First-principles data

We ran r2SCAN meta-GGA on cubic RuCu₂Ti (F4̄3m) and found that its density is 8.688 g/cm³, its mean distance to the nearest neighbour is 2.578 Å, its lattice constant a is 5.954 Å and its mean distance from the Ti site to its 8 nearest neighbours is 2.578 Å.
When orthorhombic TaP (tantalum monophosphide) (Pnma) is calculated with LDA (VWN), the density of states within about 0.2 eV of the Fermi level is 0.324 states/eV per atom.